{"compound": "KNa2BN2", "space_group": "I4/mmm, #139", "method": "DFT-r2SCAN", "formation enthalpy [eV atom⁻¹]": -0.66}
{"compound": "Na4TeO5", "space_group": "P-1, #2", "method": "DFT-r2SCAN", "formation enthalpy [eV atom⁻¹]": -1.70}
{"compound": "Ba3Bi2FeO9", "space_group": "P-3m1, #164", "method": "r2SCAN+U", "formation enthalpy [eV atom⁻¹]": -2.13}
{"compound": "CoFeTa4O12", "space_group": "Cmmm", "method": "r2SCAN+U", "formation enthalpy [eV atom⁻¹]": -2.84}
{"compound": "Bi3MnO7", "space_group": "Pm", "method": "r2SCAN+U", "formation enthalpy [eV atom⁻¹]": -1.43}
{"compound": "Ag2CdGeTeSe3", "space_group": "Cm, #8", "method": "r2SCAN+rVV10", "formation enthalpy [eV atom⁻¹]": -0.29}
{"compound": "rock-salt TbS", "method": "DFT-r2SCAN", "formation enthalpy [eV atom⁻¹]": -2.30}
{"compound": "γ-Sr2GeSe4", "method": "r2SCAN+rVV10", "formation enthalpy [eV atom⁻¹]": -1.51}
{"compound": "InNb2O6", "space_group": "C2/m", "method": "DFT-r2SCAN", "formation enthalpy [eV atom⁻¹]": -2.51}
{"compound": "ZnAlF5·2H2O", "space_group": "Imma, #74", "method": "DFT-r2SCAN", "formation enthalpy [eV atom⁻¹]": -2.28}
{"compound": "Ba2SiSe4", "space_group": "P21/m, #11", "method": "r2SCAN+rVV10", "formation enthalpy [eV atom⁻¹]": -1.72}
{"compound": "Bi3SiS6", "space_group": "Cmc21, #36", "method": "r2SCAN+rVV10", "formation enthalpy [eV atom⁻¹]": -0.43}
{"compound": "InP4N7", "space_group": "Pmn21, #31", "method": "DFT-r2SCAN", "formation enthalpy [eV atom⁻¹]": -0.42}
{"compound": "SmCrTeO6", "space_group": "P-31c", "method": "r2SCAN+U", "formation enthalpy [eV atom⁻¹]": -2.39}
{"compound": "CaMoN3", "space_group": "C2/m, #12", "method": "DFT-r2SCAN", "formation enthalpy [eV atom⁻¹]": -0.76}
{"compound": "NaBa4CuO4(CO3)2", "space_group": "I-42m, #121", "method": "DFT-r2SCAN", "formation enthalpy [eV atom⁻¹]": -2.30}
{"compound": "PuBr3-type DyCl3", "method": "r2SCAN+rVV10", "formation enthalpy [eV atom⁻¹]": -2.72, "measured": "formation enthalpy = -977 kJ/mol (γ, PuBr3 type, 298 K)"}
{"compound": "CdS", "space_group": "P63mc, #186", "method": "r2SCAN+rVV10", "formation enthalpy [eV atom⁻¹]": -0.79, "measured": "CdS (wurtzite, P63mc): formation enthalpy = -144.3 kJ/mol (298 K)"}
{"compound": "Li2ZnGeS4", "space_group": "Pc, #7", "method": "DFT-r2SCAN", "formation enthalpy [eV atom⁻¹]": -1.04}
{"compound": "MoOF3", "space_group": "Cm, #8", "method": "r2SCAN+U+rVV10", "formation enthalpy [eV atom⁻¹]": -2.49}
{"compound": "Sb2Te3", "space_group": "P-3m1, #164", "method": "r2SCAN+rVV10", "formation enthalpy [eV atom⁻¹]": -0.13, "measured": "Sb2Te3 (R-3m): formation enthalpy = -56.49 kJ/mol (273 K, metal solution calorimetry)"}
{"compound": "TiCu2P", "space_group": "I41/amd, #141", "method": "DFT-r2SCAN", "formation enthalpy [eV atom⁻¹]": -0.63}
{"compound": "shandite Co3Sn2S2", "method": "DFT-r2SCAN", "formation enthalpy [eV atom⁻¹]": -0.29}
{"compound": "BaAl(BO3)F2", "space_group": "P63/m, #176", "method": "DFT-r2SCAN", "formation enthalpy [eV atom⁻¹]": -3.45}
{"compound": "α′-AlH3", "method": "DFT-r2SCAN", "formation enthalpy [eV atom⁻¹]": -0.06, "measured": "AlH3 (hexagonal, R-3c): formation enthalpy = -2.73 kcal/mol (298.15 K, decomposition calorimetry)"}
{"compound": "Ag2FeSnSe4", "space_group": "Pmn21, #31", "method": "r2SCAN+rVV10", "formation enthalpy [eV atom⁻¹]": -0.28, "measured": "Ag2FeSnSe4 (phase not stated): formation enthalpy = -251.8 kJ/mol, or -0.3262 eV/atom (298 K, EMF of galvanic cells)"}
{"compound": "1T-Nb2CS2", "space_group": "P-3m1, #164", "method": "r2SCAN+rVV10", "formation enthalpy [eV atom⁻¹]": -1.05}
{"compound": "Cr2C", "space_group": "Pnnm, #58", "method": "DFT-r2SCAN", "formation enthalpy [eV atom⁻¹]": 0.01}
{"compound": "Cu2BS3", "space_group": "Cc", "method": "DFT-r2SCAN", "formation enthalpy [eV atom⁻¹]": -0.41}
{"compound": "LiNb13O33", "space_group": "C2/m, #12", "method": "DFT-r2SCAN", "formation enthalpy [eV atom⁻¹]": -2.86}
{"compound": "SrZnCl4", "space_group": "I41/a, #88", "method": "r2SCAN+rVV10", "formation enthalpy [eV atom⁻¹]": -2.19}
{"compound": "Ba2ScRuO6", "space_group": "Fm-3m, #225", "method": "DFT-r2SCAN", "formation enthalpy [eV atom⁻¹]": -2.77}